First-principles data

a fit to the RPA's screening (on r²SCAN's bands) gives MgZrO3 (magnesium zirconate) [R-3] a screening wave vector of 1.43 Å⁻¹.

DFT (r2SCAN) predicts that Mg2ZnAs2 [P3m1] (temperature: 900, carriers: electrons, doping: 19) has an n-type power factor anisotropy at 900 K (AMSET, best-axis peak over worst-axis value at the same doping) of 3.4, a maximum figure of merit zT under electron doping at 900 K using an assumed lattice thermal conductivity of 1.29, an electron DP constant of 2.2 eV and an ion-clamped dielectric constant passed to AMSET of 10.8.

DFT (r2SCAN) gives Ti4Mn3Rh [Pmmm] a V/N of 13.7 Å3/atom.

DFT (r2SCAN) gives Bi2W2O9 [Pbcn] a magnetic moment of 0.00 μ_B/atom.

r²SCAN+U predicts that Fe3CrV4O16 [C2] has a V/N of 12.0 Å3/atom.

DFT (PBEsol) gives Sc2ZnN [P63/mmc] a shear modulus μ of 41 GPa and an E-modulus of 109 GPa.

r²SCAN+rVV10 predicts that Cu3VTe2Se2 [Cmm2] has a κ_L along a at room temperature (BTE, r2SCAN) of 7.20 W m⁻¹ K⁻¹, a κ_L along b at room temperature (r2SCAN, phonon BTE) of 6.61 W m⁻¹ K⁻¹, a κ_L,c(300 K) from DFT (r2SCAN) + phonon BTE of 6.43 W m⁻¹ K⁻¹, a phonon mean-free-path at a normalised accumulated thermal conductivity of 0.5 at room temperature (Peierls–Boltzmann equation, r²SCAN) of 104.1 nm, a r2SCAN-BTE orientationally averaged lattice thermal conductivity at room temperature in the isotopically pure limit of 6.89 W m⁻¹ K⁻¹ and a τ_4ph⁻¹/τ_tot⁻¹ for heat-carrying modes (r2SCAN-BTE, T = 300 K) of 10.8 %.

DFT (r2SCAN) gives Y6Ga2Al [Pnma] a V/N of 26.4 Å3/atom.